Calculated properties

| crystal | space group | system | functional | remark | result |
|---|---|---|---|---|---|
| β-Ga<sub>2</sub>O<sub>3</sub> | No. 12 | substitutional palladium on the gallium site, charge 0, spin 1/2, on the Ga site with 6 O at a mean 2.00 Å, about C1 symmetry, nucleus: O with 3 Ga at 1.88 to 2.10 Å and 1 Pd at 2.06 Å, 2.06 Å from the atom with the most spin | r2SCAN on HSE06 geometries | - | quadrupolar coupling constant χ of oxygen-17 -2.87 MHz; integrated spin magnetization in the atom's Voronoi volume 0.023 electrons |
| amorphous In-Ga-Zn oxide (In:Ga:Zn = 1:1:4) | - | O atom (neighbours Ga at 1.84 Å (which has 4 O), Ga at 1.85 Å (3 O), Zn at 1.95 Å (4 O); 2.91 Å from the defect) at an O vacancy with one H 2.5 Å away (charge 0; as H on metal; the missing O was bonded to 1 In, 1 Ga and 2 Zn; the metals nearest to the vacant site are Ga at 1.8 Å, Zn at 2.1 Å, In at 2.4 Å, Zn at 2.5 Å and Ga at 3.3 Å) | HSE06 on r2SCAN geometries | not checked against measurements; a learned potential made the glass; this form is never the stable one in HSE06 | ¹⁷O isotropic hyperfine coupling constant -26.6 MHz; principal ¹⁷O hyperfine coupling constant of smallest magnitude -14.5 MHz; ¹⁷O hyperfine tensor eigenvalue of second-largest magnitude -14.9 MHz; ¹⁷O hyperfine coupling A<sub>zz</sub> (largest-magnitude principal value) -50.5 MHz |
| free-standing (001) slab of antipolar orthorhombic (Pbca) Hf<sub>0.5</sub>Zr<sub>0.5</sub>O<sub>2</sub> with 6 cation layers | - | indexed on the 10.0 × 5.2 × 5.1 Å cell, Hf and Zr in alternate planes, clean, 2 Y-for-Hf substitution and 1 O vacancy per surface cell of 53 Å², dopants in the middle layers | PBEsol on r2SCAN+rVV10 geometries | not checked against measurements; includes a rearrangement of a face | ΔE<sub>sol</sub> (host + bixbyite Y<sub>2</sub>O<sub>3</sub> → doped host + monoclinic HfO<sub>2</sub>) 0.268 eV per Y; absolute difference in vacuum-level step between the doped and undoped films 0.45 eV |
| diffusion of the Si self-interstitial along the coincidence interface of B20 CoSi(001) with TiN(001) | - | lattices matched 4:9 by surface cells, in-plane rotation 0°, TiN lattice strained to fit by -2.4% and -2.4% | GGA-PBEsol | the same calculation in r2SCAN missed its lab check; an idealized interface; not relaxed in its magnetic state; the defect's lowest form includes an antisite, and might come apart; the interface was relaxed in a higher electronic state | E<sub>seg</sub> relative to the same defect in bulk CoSi (negative = bound) -4.63 eV |
| amorphous gallium zinc oxide with an atomic Ga:Zn ratio of 5:1 | - | Ga atom (bonded to 4 O; to 5 O without the defect; 2.37 Å from the defect) at an O vacancy with one H 3.9 Å away (charge +1; as H on metal; the missing O was bonded to 3 Ga; the metals nearest to the vacant site are Ga at 1.8 Å, Ga at 2.1 Å, Ga at 2.4 Å, Ga at 2.9 Å and Ga at 3.2 Å) | LAK on r2SCAN geometries | such values missed their lab check; a learned potential made the glass | C_Q(⁷¹Ga) 11.6 MHz |
| product complex of the gas-phase protolysis Ta(N(CH3)2)5 + CH3CH(CH3)OH → Ta(CH3CH(CH3)O)(N(CH3)2)4 + HN(CH3)2 | - | multiplicity = 1 | r2SCAN-D4//ωB97X-D3(BJ) | not checked against measurements | enthalpy relative to the separated reactants at 298 K -112.4 kJ/mol |
| α-cristobalite SiO<sub>2</sub>(101) surface with 4.9 single silanols/nm² | - | etch step (*O)3SiF + H2O(g) → (*O)2SiF(OH) + *OH (H2O breaking the Si-O back bond; biaxially strained by +2%), supercell cross-section 1.70 nm² | r2SCAN+rVV10 | - | Si–O distance of the newly created bond at the product geometry 1.63 Å; O–H distance of the newly created bond at the product geometry 0.96 Å |
| (0001) face of bare ruthenium | - | ordered monolayer of the carboxylic acid C12H22O2 (R-COOH → RCOO* + ½ H2, R = undec-10-enyl), 5.29 molecules/nm², 1 per cell | BEEF-vdW on rev-vdW-DF2 geometries | not checked against measurements | per-molecule reaction energy ΔE<sub>r</sub> (from the uncoated surface and gaseous reactant, ΔE<sub>r</sub> < 0 favorable) -1.72 eV; work function of the bare surface 5.23 eV |
| a bilayer of MoSSe (Se-Mo-S from the bottom) on MoSSe (S-Mo-Se from the bottom) in AbA AbA stacking | - | at -4% biaxial strain, sites lettered from the bottom, anions in capitals | HSE06-D3(BJ) on r2SCAN+rVV10 geometries | not checked against measurements; sensitive to the layer spacing, which this method didn't relax | total energy minus that of the AbA BcB stacking sequence 109.88 meV per unit cell |
| cubic Y<sub>2</sub>O<sub>3</sub> | No. 206 | substitutional germanium on the yttrium site complexed with substitutional calcium on the yttrium site, charge +2, spin 1, on the Y site with 6 O at a mean 2.28 Å and the Y site with 6 O at a mean 2.28 Å, about C1 symmetry | DD-PBE0 on HSE06 geometries | - | summed spin population Σρ(Ca) 0.00 electrons; summed spin population Σρ(Ge) -0.01 electrons; summed spin population Σρ(O) 2.06 electrons; summed spin population Σρ(Y) -0.05 electrons |
| cyclo[CH<sub>2</sub>CH<sub>2</sub>CH<sub>2</sub>CH<sub>2</sub>CH<sub>2</sub>]* ⟶ cyclo[CH<sub>2</sub>CH<sub>2</sub>CH<sub>2</sub>CH<sub>2</sub>CH]* + H* on Mo<sub>5</sub>Si<sub>3</sub>(110) with Si termination | - | - | harmonic transition-state theory on r2SCAN+rVV10//rev-vdW-DF2 | the same calculation in rev-vdW-DF2 missed its lab check on barriers | base-10 logarithm of the forward reaction rate constant in s⁻¹ at 200 °C 2.2; base-10 logarithm of the forward reaction rate constant in s⁻¹ at 300 °C 3.8; base-10 logarithm of the forward reaction rate constant in s⁻¹ at 400 °C 4.9; log10 of the reverse rate constant in s⁻¹ at 300 °C, per site at unit coverages 1.9; log10 of the reactive uptake coefficient per gas-surface collision at T = 300 °C -8.0 |
| In<sub>2</sub>O<sub>3</sub>(111) (bixbyite, clean surface) | - | S atom (bonded to H and C, and to In of the surface; donating an H bond to O) of intact adsorbed EtSH, 0.56 nm⁻² coverage | PBEsol ΔSCF on r2SCAN+rVV10 geometries | its lab check passed, but had no case like this; at best metastable, as a reacted form is lower | S 2p3/2 BE (vs. E<sub>vac</sub> of the adsorbate-free surface, one-point calibration to experiment) 168.89 eV |
| inward hopping of N atoms at the Al-terminated (001) facet of θ-CuAl<sub>2</sub> | - | most weakly bound N adatom at a coverage of 9.6 atoms/nm² (7 per cell), the rest remaining adsorbed, from its most stable surface site to its most stable subsurface site within 2.15 Å of the surface | rev-vdW-DF2 | not checked against measurements; the layer reconstructs the surface, and other reconstructions may be lower; metastable, as a structure with another adatom moved lies lower; a whole plane shifted sideways, so it may depend on the slab's size; a lower route may have been missed; a lower minimum on the outer side makes the barrier from there higher; not the effective barrier, as the route passes a lower minimum that would trap the atom | E<sub>TS</sub> − E<sub>IS</sub> without zero-point energy 0.47 eV |
| a-InGaZnO<sub>4</sub> | - | one Ne atom, most favorable site in one cell, center to nearest glass atom 2.09 Å before insertion, shortest contact after insertion 2.42 Å for Ne–O | rev-vdW-DF2 on r2SCAN+rVV10 geometries | not checked against measurements; a learned potential made the glass | E(host + dissolved gas) − E(host) − E(free gas) 0.69 eV |
| a Si dangling bond (backed by three Si) with added Cl near the interface of Al2O3 on Si(001) | - | 0.6 Å into the Si from interface 2, the lower (001) face of Si against Al2O3 | HSE | one site in one model; the site was built around H, so may be tight; a lower structure may be missing; not checked against measurements | Cl binding energy at fixed charge state q = 0 (free-atom reference, positive = bound) 4.04 eV; chlorine binding energy referenced to the free atom for a Fermi level at the silicon valence band edge (positive when bound) 4.02 eV; BE relative to gas-phase atomic Cl (E<sub>F</sub> = (E<sub>C</sub> + E<sub>V</sub>)/2 of Si, positive = favorable binding) 4.04 eV; E<sub>b</sub> vs. free Cl atom (E<sub>F</sub> = E<sub>C</sub> of Si, positive if bound) 3.67 eV |
| Be-doped polar orthorhombic ZrO<sub>2</sub> (Pca2₁) with Be on 3.12% of cation sites and charge-compensating vacancies on 1.56% of O sites | - | uniform switching through the tetragonal structure, (111) film, ε<sub>biax</sub> = -2%, one quasirandom Zr<sub>31</sub>BeO<sub>63</sub> cell | HSE06 on r2SCAN+rVV10 geometries | not checked against measurements | polarization switching barrier 18.2 meV per formula unit |
| (10-14) NiCl<sub>2</sub> | - | ligand transfer Cl* + SiI(CH3)3 → I* + SiCl(CH3)3, which hands I to a top Ni atom (originally bonded to 5 Cl), 1.44 nm^2 surface supercell | transition-state theory on HSE06-D3(BJ)//r2SCAN+rVV10 | r2SCAN+rVV10 missed its lab check on barriers | log10(k/s⁻¹) from the adsorbed state at 150 °C -0.7; log10(k/s⁻¹) from the adsorbed state at 250 °C 1.8; log10(k/s⁻¹) from the adsorbed state at 350 °C 3.5 |
| single Cl adatom on bare CoSi2(111), ending in a Si-Co-Si trilayer | - | - | RPBE | not checked against measurements | energy change on adsorbing an isolated atom on the surface (negative if bound) -2.759 eV |
| amorphous InGaZnO_x (In/Ga/Zn molar ratio 2/1/1) | - | O atom (bonded to 1 In and 2 Ga; 2.68 Å from the defect) at an O vacancy holding one H (charge -1; as H on metal; the missing O was bonded to 3 In and 1 Zn; nearest metals In at 1.8 Å, In at 2.1 Å, Zn at 2.2 Å, In at 2.3 Å and Ga at 3.2 Å) | HSE06 on r2SCAN geometries | such values missed their lab check; a learned potential made the glass; it may ionize in a larger cell; metals trap two of the electrons, and in HSE06 such forms are almost never as stable as charge +1 | C_Q (e²qQ/h) of ¹⁷O 5.77 MHz |
| adsorbate-free (100) surface of Si<sub>0.5</sub>Ge<sub>0.5</sub> with p(2×2)-ordered tilted dimers | - | Si atom (in SiH3; bonded to 3 H, and to Ge of the surface) of reacted Si2H6 (split into SiH3 (on Si) and SiH3 (on Ge)), 0.82 nm⁻² coverage | PBEsol ΔSCF on r2SCAN+rVV10 geometries | its lab check passed, but had no case like this; one random arrangement of the alloy; other products may be lower | Si 2p3/2 BE (vs. E<sub>vac</sub> of the adsorbate-free surface, one-point calibration to experiment) 105.04 eV; Si 2p3/2 core-level shift with respect to the substrate line 0.75 eV |
| ordered In<sub>0.5</sub>Al<sub>0.5</sub>P | No. 115 | molybdenum interstitial defect | HSE | a lower state may be missing; a charge may not be stable; this method missed its lab check | most positive stable charge state 3 e |
| single F atom on free-standing graphene with a 5-7-7-5 (Stone-Wales) defect | - | - | transition-state theory on HSE06-D3(BJ) on r2SCAN+rVV10 geometries | not checked against measurements; bonds of the sheet break open; the atom probably desorbs more easily than it passes; rough, by a factor of ten or more; no tunnelling | lg(k<sub>cross</sub>/s⁻¹) for the barrier through the sheet (from the landing site, 25 °C) -84.2; lg(k<sub>cross</sub>/s⁻¹) for the barrier through the sheet (from the landing site, 400 °C) -30.4 |
| a regular C-C bond with added N near the interface of SiO2 on the polar faces of 4H-SiC (model 4) | - | 1.1 Å into the 4H-SiC from interface 1, the Si face, (0001), of 4H-SiC against SiO2 | HISS | one site in one model; the passivant doesn't stay bonded at the defect; the defect moves or rebonds away from this site; includes a wider rearrangement of the stack; not checked against measurements | reaction energy of defect passivation against molecular N<sub>2</sub>, with the Fermi level half the band gap above the 4H-SiC valence band edge (positive if endothermic, negative if exothermic) 0.96 eV; passivation reaction energy (negative if exothermic) from NH<sub>3</sub>, releasing 3/2 H<sub>2</sub>, Fermi level at mid-gap of 4H-SiC 2.19 eV |
| reaction Rh(acac)(cod)* → Rh(CH3C(O)CHC(CH2)O)(cod)* + H* on Rh(111) precovered with 11.4 Al per nm² | - | 1.57 nm² cell, acac: acetylacetonate, cod: 1,5-cyclooctadiene | harmonic transition-state theory on RPBE//rev-vdW-DF2 | the layer has a lower arrangement that the search missed; the surface itself rearranges; the search may have missed a lower arrangement of the layer; may be too fast, as any rise to the separated fragments isn't counted | log10 of the reactive uptake coefficient per gas-surface collision at T = 300 °C -1.7 |
| clean (110) surface of tungsten | - | surface W atom (bonded to 10 W, and to 2 C of the adsorbate; 0.1 Å above the adsorbate-free surface's top heavy atom; one of 2 alike) beside intact adsorbed benzaldehyde, 0.88 nm⁻² coverage | r2SCAN+rVV10 | - | length of the shortest tungsten–tungsten bond 2.74 Å; max. W-W bond distance 3.20 Å; shortest W–C_ads bond distance 2.19 Å; distance from W to its farthest bonded C neighbour in the adsorbate 2.51 Å |
| NO/Ge(100)-(2×1)-H (one H bonded to each dimer atom) | - | 0.78 intact molecules per nm² | r2SCAN+rVV10 | at best metastable, as a reacted form is lower in r2SCAN+rVV10 | smallest interatomic distance between non-bonded adsorbate N and surface Ge atoms 3.08 Å; maximum adsorption-induced N–O bond length change 0.006 Å |
| HfZrO4 | Pc | W on Hf's site next to Y on Hf's site, an ordered alloy, in its lowest form at each charge | HSE | the supercell may bias an open shell's anisotropy; not checked against measurements | lowest diagonal component of the elastic dipole tensor in its principal axes, for charge state -1 and a Fermi level at the valence band edge (positive if it swells the crystal) 2.9 eV; middle principal elastic dipole moment at charge -1, Fermi level at VBM (sign convention: positive expands the crystal) 6.4 eV; highest elastic dipole principal value for the defect with charge -1, Fermi level at the top of the valence band (expansion positive) 9.9 eV |
| heavily doped ZnTe (F-43m) with 1.56% substitution of Zn by Na ([Na] = 2.8×10²⁰ cm⁻³) | - | neutral dopants in a periodic supercell, lattice constants fixed at the undoped r2SCAN+rVV10 values, without SOC | LAK on r2SCAN geometries | not checked against measurements | depth of the Fermi level below the VBM 0.094 eV; ε<sub>c</sub> − ε<sub>F</sub> 2.207 eV |
| Ge/Ce co-doped tetragonal ZrO<sub>2</sub> (P42/nmc) with 6.25% Ge and 6.25% Ce on the cation sites | - | zero pressure, one Zr<sub>28</sub>Ge<sub>2</sub>Ce<sub>2</sub>O<sub>64</sub> SQS | r²SCAN | not checked against measurements | one third of the trace of the optical dielectric tensor 5.19 |
| a-Si<sub>2</sub>N<sub>2</sub>O | - | reaction Si-N + CH3OH → Si-OCH3 + H-N of one molecule with one Si-N bond, at one 1.74 Å bond picked for a low product, with the attacked Si bonded to 1 O and 3 N, and the leaving N to 3 Si at angles of 115° and 121° to the bond, with the molecule beside it, before it reacts | r2SCAN+rVV10 | a learned potential made the glass; other bonds change too | distance between the attacked Si and the leaving N 1.75 Å; distance of the molecule's oxygen atom from the attacked silicon atom 4.91 Å; distance between the O of the molecule and the transferred H 1.00 Å; distance d(N–H) between the leaving and transferred atoms 5.53 Å |
| HfS<sub>2</sub> (P-3m1) with 2.08% of the Hf sites occupied by V (3.1×10²⁰ cm⁻³) | - | bulk layered material, ordered neutral dopants, lattice constants fixed at pristine r2SCAN+rVV10 values, SOC neglected | TASK on r2SCAN+rVV10 geometries | not checked against measurements | theoretical centroid of the lowest majority-spin V-d-derived gap state relative to E<sub>VBM</sub> 0.020 eV; theoretical bottom of the lowest majority-spin V d level in the gap (above the valence band edge) -0.02 eV; theoretical upper bound of the lowest majority-spin V d level within the band gap, measured from the VBM 0.040 eV; percentage occupation of the lowest majority-spin V d-derived level in the band gap 100 %; share on V of the lowest majority-spin V d level in the gap 66 % |
| clean (111) surface of Pt | - | reaction CoCp(CO)2 → Co(C5H5)(CO)* + CO* (dissociative adsorption), periodic surface cell, 1.07 nm² | transition-state theory on RPBE//r2SCAN+rVV10 | r2SCAN+rVV10 missed its lab check on barriers; a structure isn't fully relaxed; its electronic state is in doubt | log10(k/s⁻¹) from the adsorbed state at 100 °C 8.2; log10(k/s⁻¹) from the adsorbed state at 200 °C 9.2; log10(k/s⁻¹) from the adsorbed state at 300 °C 9.9; log10(k/s⁻¹) from the adsorbed state at 400 °C 10.3 |